First-principles data

crystal  symmetry  case  method  remark  result
Zn5CdS3Se3  Cm, monoclinic  (001) in-plane biaxial strain of -0.5%  GGA-PBEsol  -  a 14.55 angstrom; b-axis length 3.911 angstrom; unit cell dimension c 9.454 angstrom; D_calc 4.952 g cm⁻³; avg. NN distance r_NN 2.364 angstrom; distance from zinc to the closest atom in its first coordination shell 2.308 angstrom
NaKGeAs2  Ima2, orthorhombic  (001) in-plane biaxial strain of -1.5%  HSE06@PBE  -  calculated E_g (direct) 1.360 eV
stannite SnZnAg2Te4  -  -  MACE-MPA-0 (machine-learned potential)  -  softest optical mode frequency at q = 0 (negative if unstable) 33.94 1/cm
TaGaPb2N4  P4mm, tetragonal  -  MACE-MPA-0+D3(BJ) (machine-learned potential)  without LO-TO splitting  highest Γ-point phonon frequency 669 1/cm